DFT results

monoclinic MgZn5S6 in Cm, monoclinic, under uniaxial strain of +3% in the [001] direction, other dimensions fixed
functional: HSE06@PBE
theoretical band gap: 3.12 eV

orthorhombic ordered Mg0.5Hg0.5Se0.25Te0.75 in Pmm2, orthorhombic
functional: DFT-PBE
theoretical band gap: 0.43 eV

monoclinic MnAu in C2/m, monoclinic, under biaxial strain of -0.5% in the (100) plane
functional: DFT-PBEsol
theoretical band gap: 0.00 eV
lab value: unstrained MnAu (phase not stated): band gap 0 eV (metallic, no gap)

Ni6BSi2 in P-62m, +1.6% biaxial strain in the (10-10) plane
functional: DFT-r2SCAN
theoretical band gap: 0.00 eV